rhombohedral Fe8Hf3Sc [#160] / r2SCAN meta-GGA / average Bader volume per Sc atom: 10.6 Å³ / average Bader volume per Hf atom: 14.7 Å³ / average Bader volume per Fe atom: 14.9 Å³
triclinic C6H12MnN8O4 [#2] / r2SCAN+rVV10 / net magnetic moment μ: 0.0 μB per atom
rhombohedral Sc3MnAg3S8 [#166] / r2SCAN shifted to the HSE06 gap / static refractive index n(0): 2.99 / high-frequency dielectric constant ε∞: 8.93 / n(589 nm): 3.26 / static electronic birefringence: 0.109 / optical birefringence at 589 nm: 0.114 / E_onset (direct absorption, α = 1/μm): 0.95 eV
hexagonal Sn3PdLa3Ge2 [#189] / r2SCAN meta-GGA / Ge-4p N(EF) per eV per Ge atom: 0.30
Heusler InAu2Dy / r2SCAN meta-GGA / modulus of elasticity in shear: 24.1 GPa / Young's modulus: 67.2 GPa / Poisson coefficient: 0.39 / theoretical density: 13.4 g/cm3 / bulk modulus (K): 104 GPa / universal anisotropy index (5G_V/GR + KV/KR − 6): 1.3
Cd3In2Se3S3 [R3] / r2SCAN+rVV10 / electron effective mass in the ab plane: 0.22 m0 / effective mass of electrons along the crystallographic c axis: 0.17 m0
orthorhombic In4PtRhSr2 [#38] / r2SCAN meta-GGA / L* (CIELAB colour): 74 / CIELAB red-green coordinate a*: 3 / b* (CIELAB color): -1 / chroma C*: 3
monoclinic CoSrLiF6 [#14] / r2SCAN+U / mean Bader effective charge QB of Li: 0.92 e / mean Bader effective charge QB of Sr: 1.75 e / mean Bader effective charge QB of Co: 1.99 e / mean Bader effective charge QB of F: -0.78 e
hexagonal Gd5Ge3C [#193] / r2SCAN meta-GGA / closest Gd–C contact distance: 2.50 angstrom / closest Gd–Ge contact distance: 3.07 angstrom
monoclinic Al3Ho2Si2 [#12] / r2SCAN meta-GGA / C_abs/V of a small sphere in water (400–700 nm): 10 μm²/μm³ / C_abs/V of a small sphere in water (700–1350 nm): 4.2 μm²/μm³
La2Pt4Ga3Sn [P-4m2] / r2SCAN meta-GGA / Sn-5p N(EF) per eV per Sn atom: 0.29
Li2Mg3MnO6 [C2/m] / HSE06 hybrid DFT / calculated minimum direct band gap: 3.83 eV